Calculated properties

monoclinic hafnium oxide, magnesium–vacancy defect pair (Mg$_{\mathrm{Hf}}$–V$_{\mathrm{O}}$), most favourable atomic arrangement for each defect charge / HSE (remark: not checked against measurements) / change in formation energy at a hydrostatic volume change of -1.5% (charge 0) -32 meV / change in formation energy at a hydrostatic volume change of +1.5% (charge 0) 29 meV / change in formation energy at -2% biaxial strain in the (001) plane (charge 0) -80 meV / change in formation energy at +2% biaxial strain in the (001) plane (charge 0) -19 meV / change in formation energy at -1% strain under uniaxial stress along [100] (charge 0) 10 meV / change in formation energy at +1% strain under uniaxial stress along [100] (charge 0) -14 meV
4H-SiC (space group P63mc), P on Si's site next to a vacancy of C, in its lowest form at each charge / HSE (remark: not checked against measurements) / change in formation energy at a hydrostatic volume change of -1.5% (charge +1, Fermi level at the valence band top) -56 meV / change in formation energy at a hydrostatic volume change of +1.5% (charge +1, Fermi level at the valence band top) 43 meV / change in formation energy at -2% biaxial strain in the (001) plane (charge +1, Fermi level at the valence band top) -566 meV / change in formation energy at +2% biaxial strain in the (001) plane (charge +1, Fermi level at the valence band top) 554 meV / change in formation energy at -1% strain under uniaxial stress along [100] in the most favourable orientation (charge +1, Fermi level at the valence band top) -53 meV / change in formation energy at +1% strain under uniaxial stress along [100] in the most favourable orientation (charge +1, Fermi level at the valence band top) 135 meV
silicon, interstitial cobalt atom, most favourable atomic arrangement for each defect charge / HSE / change in formation energy at a hydrostatic volume change of -1.5% (charge +1, Fermi level at the valence band top) 42 meV / change in formation energy at a hydrostatic volume change of +1.5% (charge +1, Fermi level at the valence band top) -40 meV / change in formation energy at -2% biaxial strain in the (001) plane (charge +1, Fermi level at the valence band top) 167 meV / change in formation energy at +2% biaxial strain in the (001) plane (charge +1, Fermi level at the valence band top) 102 meV / change in formation energy at -1% strain under uniaxial stress along [110] (charge +1, Fermi level at the valence band top) 90 meV / change in formation energy at +1% strain under uniaxial stress along [110] (charge +1, Fermi level at the valence band top) 24 meV
wurtzite AlN (space group P63mc), vacancy of Al next to interstitial H, in its lowest form at each charge / HSE (remark: not checked against measurements) / change in formation energy at a hydrostatic volume change of -1.5% (charge -1, Fermi level at the valence band top) 55 meV / change in formation energy at a hydrostatic volume change of +1.5% (charge -1, Fermi level at the valence band top) -70 meV / change in formation energy at -2% biaxial strain in the (001) plane (charge -1, Fermi level at the valence band top) 331 meV / change in formation energy at +2% biaxial strain in the (001) plane (charge -1, Fermi level at the valence band top) -442 meV / change in formation energy at -1% strain under uniaxial stress along [100] in the most favourable orientation (charge -1, Fermi level at the valence band top) 62 meV / change in formation energy at +1% strain under uniaxial stress along [100] in the most favourable orientation (charge -1, Fermi level at the valence band top) -87 meV